First-principles data

compound	space group	functional	remark	formation energy per atom [eV/atom]
L21-AlTiNi2	-	DFT (PBEsol)	-	-0.64
PbAg7P3S12	P21/c, no. 14	BLYP	it relaxed far from the starting structure	-0.24